{"compound": "PtCl2(OH)4²⁻ (aq)", "system": "octahedral, singlet", "method": "ωB97M-V/SMD//B3LYP-D4 with no outer waters", "q_IAO(Pt) [e]": 1.56, "mean IAO ligand charge ⟨q(Cl)⟩ [e]": -0.61, "mean IAO fragment charge per hydroxido ligand [e]": -0.59, "IAO partial charge of the most positively charged hydrogen atom [e]": 0.374}